{"compound": "CrSc₂MnO₆", "space_group": "P2₁/c, monoclinic", "method": "r²SCAN+U", "one-dimensional r.m.s. amplitude of vibration of manganese atoms at 298 K [angstrom]": 0.064, "one-dimensional r.m.s. amplitude of vibration of scandium atoms at 298 K [angstrom]": 0.066, "one-dimensional r.m.s. amplitude of vibration of chromium atoms at 298 K [angstrom]": 0.055, "one-dimensional r.m.s. amplitude of vibration of oxygen atoms at 298 K [angstrom]": 0.073}
{"compound": "Ti2AlC", "space_group": "R-3m", "method": "DFT-r2SCAN", "one-dimensional r.m.s. amplitude of vibration of titanium atoms at 298 K [angstrom]": 0.057, "one-dimensional r.m.s. amplitude of vibration of aluminum atoms at 298 K [angstrom]": 0.091, "one-dimensional r.m.s. amplitude of vibration of carbon atoms at 298 K [angstrom]": 0.063}
{"compound": "GaBe₂CuSe₄", "space_group": "I-42m, tetragonal", "method": "DFT-r2SCAN", "one-dimensional r.m.s. amplitude of vibration of copper atoms at 298 K [angstrom]": 0.110, "one-dimensional r.m.s. amplitude of vibration of beryllium atoms at 298 K [angstrom]": 0.100, "one-dimensional r.m.s. amplitude of vibration of gallium atoms at 298 K [angstrom]": 0.088, "one-dimensional r.m.s. amplitude of vibration of selenium atoms at 298 K [angstrom]": 0.083}
{"compound": "Pt₂CaSr₇O₁₂", "space_group": "R32, rhombohedral", "method": "DFT-r2SCAN", "one-dimensional r.m.s. amplitude of vibration of strontium atoms at 298 K [angstrom]": 0.077, "one-dimensional r.m.s. amplitude of vibration of calcium atoms at 298 K [angstrom]": 0.075, "one-dimensional r.m.s. amplitude of vibration of platinum atoms at 298 K [angstrom]": 0.056, "one-dimensional r.m.s. amplitude of vibration of oxygen atoms at 298 K [angstrom]": 0.083}
{"compound": "Ru₇Sr₂O₁₈", "space_group": "P-1, triclinic", "method": "DFT-r2SCAN", "one-dimensional r.m.s. amplitude of vibration of strontium atoms at 298 K [angstrom]": 0.109, "one-dimensional r.m.s. amplitude of vibration of ruthenium atoms at 298 K [angstrom]": 0.058, "one-dimensional r.m.s. amplitude of vibration of oxygen atoms at 298 K [angstrom]": 0.078}
{"compound": "Pd16S7", "space_group": "I-43m", "method": "DFT-r2SCAN", "one-dimensional r.m.s. amplitude of vibration of palladium atoms at 298 K [angstrom]": 0.092, "one-dimensional r.m.s. amplitude of vibration of sulfur atoms at 298 K [angstrom]": 0.093}
{"compound": "CuSeO₄", "space_group": "Pnma, orthorhombic", "method": "DFT-r2SCAN", "one-dimensional r.m.s. amplitude of vibration of copper atoms at 298 K [angstrom]": 0.096, "one-dimensional r.m.s. amplitude of vibration of selenium atoms at 298 K [angstrom]": 0.079, "one-dimensional r.m.s. amplitude of vibration of oxygen atoms at 298 K [angstrom]": 0.106}
{"compound": "MnHfBr6", "space_group": "P-31c", "method": "r²SCAN+U+rVV10", "one-dimensional r.m.s. amplitude of vibration of manganese atoms at 298 K [angstrom]": 0.150, "one-dimensional r.m.s. amplitude of vibration of hafnium atoms at 298 K [angstrom]": 0.130, "one-dimensional r.m.s. amplitude of vibration of bromine atoms at 298 K [angstrom]": 0.150}